With r2SCAN+rVV10, we obtain for CoTaTe₂ (P2₁/c) a density of states at the Fermi energy of 0.21 per eV per atom. Calculations on BiScS2 (C2/c) with r2SCAN+rVV10 yield a density of states at the Fermi energy of 0.13 per eV per atom. With r2SCAN+rVV10, we obtain for Ag₂GaSe₃ (Cc) a density of states at the Fermi energy of 0.57 per eV per atom. Calculations on Fe₂Co₅ (C2/m) with r2SCAN meta-GGA yield a density of states at the Fermi energy of 0.70 per eV per atom. With r2SCAN meta-GGA, we obtain for Pd₂ZrAl (P6₃/mmc) a density of states at the Fermi energy of 0.68 per eV per atom. With r2SCAN meta-GGA, we obtain for ScRh₆SiP₃ (P6̄) a density of states at the Fermi energy of 0.57 per eV per atom. With r2SCAN meta-GGA, we obtain for Ba3Sr4Ca3 (Pm) a density of states at the Fermi energy of 0.73 per eV per atom. With r2SCAN meta-GGA, we obtain for Nb14WAu (Cmmm) a density of states at the Fermi energy of 0.91 per eV per atom. Calculations on BaAuO2 (P63/mmc) with r2SCAN meta-GGA yield a density of states at the Fermi energy of 0.97 per eV per atom. Calculations on NiPdCuGa (I4̄m2) with r2SCAN meta-GGA yield a density of states at the Fermi energy of 0.27 per eV per atom. Calculations on cubic Laves phase YbFe₂ (Fd3̄m) with r2SCAN meta-GGA yield a density of states at the Fermi energy of 1.00 per eV per atom. Calculations on Zr₄AuZn₅ (C2/m) with r2SCAN meta-GGA yield a density of states at the Fermi energy of 0.56 per eV per atom.